WC run on wolframite-type ZnWO4, (010) surface, 11.4 Å thin film finished: calculated band-gap energy = 3.03 eV
HSE06@PBE run on Ge (Cmcm, #63) (remark: doubtful: the step to a band edge, which was taken from another method's bands, may not hold here) finished: calculated band-gap energy = 0.66 eV
HSE06@PBE run on Ge2BiSbTe5 (Cm), (010) surface, 12.1 Å film (remark: doubtful) finished: calculated band-gap energy = 1.01 eV
hybrid DFT (HSE06) run on ordered AlAs0.5Sb0.5 (R3m, #160) finished: calculated band-gap energy = 1.20 eV